1. tetragonal PtAgCu6 in P4/mmm, Au atom occupying an Ag lattice site, substituted fraction x = 1/4: r2SCAN+SOC average DOS within approximately ±0.4 eV of the Fermi level 0.277 states/eV per atom
2. orthorhombic Pd2P in Cmc2_1: HSE06 average DOS within approximately ±0.4 eV of the Fermi level 0.238 states/eV per atom
3. niobium (Nb), substitutional La atom, substituted fraction x = 1/32: HSE12 average DOS within approximately ±0.4 eV of the Fermi level 1.038 states/eV per atom
4. ZrVPt6 in P4/mmm, neutral V vacancy, 32-atom cell: r2SCAN+D3(BJ) average DOS within approximately ±0.4 eV of the Fermi level 0.651 states/eV per atom, near-E_F spin polarization 32.31 %, total magnetic moment per cell 3.308 Bohr magnetons, maximum local spin moment 1.632 Bohr magnetons
5. monoclinic Ba2Pd6BSb in C2/m, neutral B-on-Pd antisite defect, 30 atoms per supercell: r²SCAN average DOS within approximately ±0.4 eV of the Fermi level 0.438 states/eV per atom
6. triclinic Sr4Ca6Pd3Ir in P1: GGA-PBEsol average DOS within approximately ±0.4 eV of the Fermi level 0.486 states/eV per atom, mixing enthalpy with respect to C2/m Sr2Ca3Ir2 and C2/m Sr2Ca3Pd2 -9.883 meV/atom
7. 1T-silicon ditelluride in P-3m1, Al atom occupying a Si lattice site, with 11.1% aluminum: LDA (remark: doubtful) average DOS within approximately ±0.4 eV of the Fermi level 0.424 states/eV per atom
8. tetragonal Nb2Ru3Al in P4/mmm, neutral Nb-on-Ru antisite defect (8-fold site), 24 atoms per supercell: TM average DOS within approximately ±0.4 eV of the Fermi level 0.484 states/eV per atom
9. NaPoSe2 in I41/amd, neutral Se-on-Na antisite, 32-atom cell: r2SCAN+D3(BJ) (remark: doubtful) average DOS within approximately ±0.4 eV of the Fermi level 0.232 states/eV per atom
10. cubic Ta2NbRu in Fm-3m, neutral missing Ru atom, 32 atoms per supercell: LDA average DOS within approximately ±0.4 eV of the Fermi level 0.785 states/eV per atom
11. RhNi2Al4 in C2/m: r²SCAN average DOS within approximately ±0.4 eV of the Fermi level 0.221 states/eV per atom
12. tetragonal CaRu2BGe2 in P4/mmm: BEEF-vdW average DOS within approximately ±0.4 eV of the Fermi level 0.376 states/eV per atom